PBEsol on r2SCAN geometries gives vacancy-mediated migration of Ga in pentatitanium trisilicide (space group P6<sub>3</sub>/mcm, #193) (on Ti's site, paired with a vacancy of Ti) (remark: not checked against measurements) a binding energy of the solute–vacancy pair (positive values mean binding) of 0.26 eV.
PBEsol on r2SCAN geometries gives vacancy-mediated migration of Ta in titanium disilicide (space group Cmcm, #63) (on Ti's site, paired with a vacancy of Ti, axes a < c < b) (remark: not checked against measurements) a binding energy of the solute–vacancy pair (positive values mean binding) of 0.16 eV.
PBEsol on r2SCAN geometries gives vacancy-mediated migration of Ir in OsAl (space group Pm-3m, #221) (on Os's site, paired with a vacancy of Os) (remark: not checked against measurements) a binding energy of the solute–vacancy pair (positive values mean binding) of 0.09 eV.
PBEsol on r2SCAN geometries predicts that Ca migration by the vacancy mechanism in RuSi (space group Pm-3m) (on Ru's site, paired with a vacancy of Ru) (remark: not checked against measurements; may not be converged with the cell's size) has a binding energy of the solute–vacancy pair (positive values mean binding) of 0.37 eV.
r2SCAN predicts that vacancy-mediated migration of Sc in dititanium nitride (space group P4<sub>2</sub>/mnm, #136) (on Ti's site, paired with a vacancy of Ti) (remark: not checked against measurements) has a binding energy of the solute–vacancy pair (positive values mean binding) of 0.08 eV.
RPBE on r2SCAN geometries predicts that vacancy-mediated migration of Ca in Ta<sub>2</sub>AlC (space group P6<sub>3</sub>/mmc, #194) (starting from Ca on Al's site and a vacancy of Al, whose lowest pair has Ca moved to Ta's site) (remark: not checked against measurements; the host rearranges differently round the pair and the lone vacancy) has a binding energy of the solute–vacancy pair (positive values mean binding) of 0.08 eV.
optB86b-vdW on r2SCAN geometries gives Fe migration by the vacancy mechanism in NbN (space group P-6m2) (on N's site, paired with a vacancy of N) (remark: not checked against measurements) a binding energy of the solute–vacancy pair (positive values mean binding) of 1.98 eV.
RPBE on r2SCAN geometries predicts that Ga migration by the vacancy mechanism in HfN (space group Fm-3m) (on Hf's site, paired with a vacancy of Hf) (remark: not checked against measurements) has a binding energy of the solute–vacancy pair (positive values mean binding) of 0.20 eV.
RPBE on r2SCAN geometries predicts that vacancy-mediated migration of Ta in zirconium disilicide (space group Cmcm, #63) (on Zr's site, paired with a vacancy of Zr, axes c < a < b) (remark: not checked against measurements) has a binding energy of the solute–vacancy pair (positive values mean binding) of 0.27 eV.
PBEsol on r2SCAN geometries gives Be migration by the vacancy mechanism in NiAl (space group Pm-3m) (on Ni's site, paired with a vacancy of Ni) (remark: not checked against measurements) a binding energy of the solute–vacancy pair (positive values mean binding) of 0.02 eV.
optB86b-vdW on r2SCAN geometries gives vacancy-mediated migration of Na in RuTi (space group Pm-3m, #221) (on Ru's site, paired with a vacancy of Ru) (remark: not checked against measurements) a binding energy of the solute–vacancy pair (positive values mean binding) of 0.07 eV.
RPBE on r2SCAN geometries predicts that Cd migration by the vacancy mechanism in NbC (space group Fm-3m) (on C's site, paired with a vacancy of C) (remark: not checked against measurements; the ideal crystal is unstable in this method) has a binding energy of the solute–vacancy pair (positive values mean binding) of 0.01 eV.
PBEsol on r2SCAN geometries predicts that vacancy-mediated migration of Li in Ti<sub>2</sub>AlC (space group P6<sub>3</sub>/mmc, #194) (on Al's site, paired with a vacancy of Al) (remark: not checked against measurements; a structure wasn't relaxed in its final electronic state) has a binding energy of the solute–vacancy pair (positive values mean binding) of 0.03 eV.
PBEsol on r2SCAN geometries gives Vac<sub>N</sub>-mediated Si<sub>N</sub> diffusion in TiTaN<sub>2</sub> (space group I4<sub>1</sub>/amd, #141) (an ordered alloy) (remark: not checked against measurements) a binding energy of the solute–vacancy pair (positive values mean binding) of 0.73 eV.
optB86b-vdW on r2SCAN geometries predicts that vacancy-mediated migration of Na in nickel disilicide (space group Fm-3m, #225) (on Si's site, paired with a vacancy of Si) (remark: not checked against measurements) has a binding energy of the solute–vacancy pair (positive values mean binding) of 0.08 eV.
PBEsol on r2SCAN geometries predicts that vacancy-mediated migration of La in trimolybdenum silicide (space group Pm-3n, #223) (on Mo's site, paired with a vacancy of Mo) (remark: not checked against measurements) has a binding energy of the solute–vacancy pair (positive values mean binding) of 2.95 eV.